Simulation summary

Task: estimate the ωB97M-V//ωB97X-D3(BJ) result for electron-impact dissociative attachment of RuF2(NH2) gas forming RuF(NH2) and F⁻ (remark: not checked against measurements; a ground state's spin is unsure).
Answer: thermochemical onset at 0 K 0.65 eV

Task: estimate the ωB97M-V//ωB97X-D3(BJ) result for the gas-phase ion-pair formation e⁻ + AlCl2(NEt2) → AlCl(NEt2)⁺ + Cl⁻ + e⁻ (remark: not checked against measurements).
Answer: thermochemical onset at 0 K 7.92 eV

Task: estimate the r2SCAN-D4//ωB97X-D3(BJ) result for the gas-phase dissociative ionization e⁻ + Zr(OMe)4(OH2) → Zr(OMe)3(OH2) + OCH3⁺ (rearranged) + 2 e⁻ (remark: not checked against measurements).
Answer: thermochemical onset at 0 K 12.07 eV

Q: What does CCSD(T)//ωB97X-D3(BJ) give for YCl$_2$(OH$_2$)⁺ formation from gas-phase YCl$_3$(OH$_2$) (e⁻ + YCl$_3$(OH$_2$) → YCl$_2$(OH$_2$)⁺ + Cl + 2e⁻) (remark: not checked against measurements)?
A: The thermochemical onset at 0 K is 11.30 eV.

Task: estimate the ωB97M-V//ωB97X-D3(BJ) result for the gas-phase ion-pair formation e⁻ + CoCl2(NCMe) → CoCl(NCMe)⁺ + Cl⁻ + e⁻ (NCMe: acetonitrile) (remark: not checked against measurements).
Answer: thermochemical onset at 0 K 7.02 eV

Task: estimate the ωB97M-V//ωB97X-D3(BJ) result for the gas-phase dissociative ionization e⁻ + ZnMeI → ZnI + CH3⁺ + 2 e⁻ (remark: not checked against measurements).
Answer: thermochemical onset at 0 K 12.82 eV

Task: estimate the B2GP-PLYP-D3(BJ)//ωB97X-D3(BJ) result for the gas-phase ion-pair formation e⁻ + Zn(EtCp)2 → Zn(EtCp)⁺ + EtCp⁻ + e⁻ (remark: not checked against measurements).
Answer: thermochemical onset at 0 K 8.23 eV

Task: estimate the PBE0-D3(BJ)//ωB97X-D3(BJ) result for dissociative electron attachment to gas-phase AsFCl$_2$ yielding Cl⁻ and AsFCl (remark: not checked against measurements).
Answer: thermochemical onset at 0 K -0.21 eV

Q: What does PBE0-D3(BJ)//ωB97X-D3(BJ) give for the gas-phase dissociative electron attachment e⁻ + CrO2I2 → CrO2I⁻ + I (remark: not checked against measurements; the double hybrid and the other functionals disagree)?
A: The thermochemical onset at 0 K is -1.86 eV.

Q: What does PBE0-D3(BJ)//ωB97X-D3(BJ) give for the gas-phase dissociative electron attachment e⁻ + Mo(NtBu)F2 → Mo(NtBu)F⁻ + F (remark: not checked against measurements)?
A: The thermochemical onset at 0 K is 4.35 eV.

Task: estimate the r2SCAN-D4//ωB97X-D3(BJ) result for dissociative ionization of gaseous Ni(C$_2$H$_4$) by electron impact yielding Ni⁺ + C$_2$H$_4$ + 2 e⁻ (remark: not checked against measurements).
Answer: thermochemical onset at 0 K 9.83 eV

Task: estimate the r2SCAN-D4//ωB97X-D3(BJ) result for the gas-phase electron-impact dissociative ionization e + NiCl$_2$(OH$_2$) → NiCl$_2$⁺ + H$_2$O + 2e (remark: not checked against measurements; a ground state's spin is unsure).
Answer: thermochemical onset at 0 K 12.07 eV